Calculations on NbO6Sr2Ti [P4/mmm] (+3% (110) biaxial strain) with GGA-PBEsol (remark: doubtful: the k-mesh, or the interpolation on it, may be too coarse) yield an electronic density of states near the Fermi level (within about 0.2 eV) of 0.202 states/eV per atom.
With r²SCAN, we obtain for CdO7Si2Sn [C2] an electron effective mass m* of 0.38 m0.